Compound & Symmetry & System & Theory & Remark & Result \\
\hline
Ti$_{6}$BSb$_{2}$ & P$\bar{6}$2m & $\mathrm{Hf_{Ti}}$ (14-fold site), 1/18 substitution & DFT (PBEsol) & - & DOS within ~0.4 eV of E$_{F}$ 0.674 states/eV per atom \\
TiWCr$_{2}$N$_{2}$ & P4mm & (110) surface, 8.3 Å thick layer & hybrid DFT (HSE06) & doubtful: it includes the strain energy of another functional's geometry & surface energy 2.1 J/m² \\
SrLaCo & Cmcm & - & SevenNet-0 (machine-learned potential) & doubtful: it relaxed to a cell whose proportions differ from the given one's by over 8% & V/N 34 A^3/atom \\
Hf$_{2}$Ti$_{3}$Si$_{4}$ & P2$_{1}$/c & substitutional vanadium impurity at the Hf site, 1/8 substitution & r2SCAN+SOC & - & DOS within ~0.4 eV of E$_{F}$ 0.532 states/eV per atom \\
HfPdCu & I4mm & (110) surface, 7.1 Å thick layer & r2SCAN+SOC & - & computed energy band gap 0.0 eV \\
AgMnO$_{4}$ & P2$_{1}$/c & (010) surface, 8.3 Å thick layer & DFT (r2SCAN) & - & average nearest-neighbor distance 1.710 angstrom; vertical distance between the film's topmost and bottommost nuclei 7.462 angstrom; minimum nearest-neighbour distance 1.591 angstrom \\
MgZn2S3 & I-4m2 & neutral Zn-on-Mg antisite, 30-atom cell, from the pure elements & DFT (PBEsol) & - & defect formation enthalpy ΔH$_{f}$ 1.2 eV \\
ordered ZrZnGa$_{0.5}$Al$_{0.5}$ & P$\bar{6}$m2 & - & PET-MAD-S 1.6 (machine-learned potential) & - & Voigt–Reuss–Hill shear modulus 71.29 GPa; isotropic Young's modulus in the Voigt–Reuss–Hill (VRH) scheme 174.1 GPa; C$_{11}$ 207.8 GPa; C$_{12}$ 64.80 GPa; C$_{13}$ 65.82 GPa; C$_{33}$ 141.7 GPa \\
ScS & P6$_{3}$/mmc & (11$\bar{2}$0) surface, 5.4 Å thick layer & DFT (LDA) & doubtful: it includes the strain energy of another functional's geometry & surface energy 1.4 J/m² \\
Sc$_{2}$Pt$_{2}$Ga & - & (100) thin film, slab thickness of about 8 Å, indexed in the ordered cell, Ga atoms nearest the surface replaced with Sn & optPBE-vdW & - & WF 4.4 eV \\
Cr$_{3}$Ru & P4/mmm & (110) surface, 6.0 Å thick layer & DFT (PBEsol) & doubtful & net magnetic moment μ 0.2 μ_B/atom \\
MgLa2Pt2Al3 & Cm & - & hybrid DFT (HSE06) & - & computed energy band gap 0.0 eV \\
Sc$_{2}$PdSi$_{2}$ & - & (100) thin film, slab thickness of about 13 Å, indexed in the ordered cell, Sc atoms nearest the surface replaced with Mg & HISS & - & WF 4.2 eV \\
Mg$_{2}$Zn$_{4}$S$_{5}$Se & Cm & $\mathrm{In_{Zn}}$ (site 2 of 4), 1/12 substitution & mTASK & doubtful & total magnetization of the cell 1 μ_B \\
Ti5In4Ga & P4/mmm & - & r2SCAN+D3(BJ)-ATM & - & V/N 18 A^3/atom \\
MgCN$_{2}$ & P6$_{3}$/mmc & (11$\bar{2}$0) surface, 6.5 Å thick layer & r2SCAN+rVV10 & - & VBM depth below vacuum 5.6 eV \\